Calculated properties

crystal; system; functional; remark; length of the shortest titanium–silicon bond [angstrom]; largest bonded Ti–Si distance [angstrom]; Ti–Cl bond length to the adsorbate [angstrom]
bare (001) surface of C54-TiSi2; "surface Ti atom (bonded to 5 Si, and to Cl of the adsorbate; 0.1 Å above the adsorbate-free surface's top heavy atom) beside adsorbed atomic Cl, θ = 0.64 nm⁻²"; r2SCAN+rVV10; "the thin slab distorts; the surface is metastable, as it has a lower form; includes a rearrangement of the slab; a bond of the surface opens"; 2.58; 2.78; 2.47